Within HSE06 hybrid DFT, the Re_Si defect in 4H-silicon carbide (4H polytype, charge +1, spin 1, on the quasi-cubic site of Si, about C3v symmetry, nucleus: C with 3 Si at 1.90 to 1.91 Å and 1 Re at 1.99 Å, 1.99 Å from the atom with the most spin) is found to have a ¹³C Fermi contact term a of -14.3 MHz, a ¹³C anisotropic hyperfine parameter b (A∥ = a + 2b) of -1.00 MHz, a N↑ − N↓ in the atom's Voronoi cell of 0.050 electrons, an integrated s spin density inside the atomic PAW sphere of -0.004 electrons and a p-projected spin magnetization within the atom's PAW sphere of -0.002 electrons.